Simulation summary

| Crystal | Case | Functional | Remark | Result |
|---|---|---|---|---|
| O vacancy near the SiO2/4H-SiC interface on the polar basal-plane faces | 3.5 Å into the amorphous SiO2 from interface 1, the Si face, (0001), of 4H-SiC against SiO2, total charge 0, reaction: Si-Si + a free H atom → Si• + H-Si, or a bridge of H | LC-ωPBE | one path at one site in one model; the start is hardly a minimum; the reactants have a lower arrangement; not checked against measurements | relative energy of the initial state, neutral site plus free H atom as reference 0.42 eV |
| a shorted capacitor of wurtzite Al0.67Sc0.33N (0001) between Pt(111) electrodes | 8 cation planes thick, ordered alloy with zigzag chains of the rarer cation, fcc Pt strained to fit the film, abrupt single-domain model, with Ga in place of all the outermost cations at its top interface, polarized toward the top interface, planes counted from the interface that the polarization points away from | r²SCAN+rVV10 | not checked against measurements | average Bader charge of the cations in cation plane 7 2.24 e; average Bader charge of the cations in cation plane 8 1.46 e |